Crystal & System & Theory & Remark & Initial-state O 1s binding-energy shift (relative to its element's mean in the defect-free film) [eV] & Initial-state O 1s binding-energy shift (relative to the same atom without the defect) [eV] \\
\hline
a-InGaZnO (In:Ga:Zn = 5:1:3) & O atom (bonded to 2 In, 1 Ga and 1 Zn; 3.07 Å from the defect) at an O vacancy holding one H (charge -1; as H on metal; the missing O was bonded to 2 In, 1 Ga and 1 Zn; nearest metals In at 1.8 Å, In at 1.9 Å, In at 2.7 Å, In at 3.3 Å and Ga at 3.6 Å) & r2SCAN & not checked against measurements; a learned potential made the glass; it may ionize in a larger cell; metals trap two of the electrons, and in HSE06 such forms are almost never as stable as charge +1; without the cell's charged background, about 0.2 eV higher per unit of positive charge; with the core hole its sign may differ & -0.05 & -0.07 \\